{"formula": "BaPd4Zn8", "sg": "I4/mmm, tetragonal", "xc": "r²SCAN", "unscreened Drude plasma energy [eV]": 5.26, "lowest principal unscreened plasma frequency [eV]": 3.52, "ħω of the lowest plasmon [eV]": 10.84, "−ε′/ε″ (633 nm)": 0.73, "percentage of solar radiation absorbed by an opaque slab [%]": 30, "visible light transmittance of a 10 nm film [%]": 35}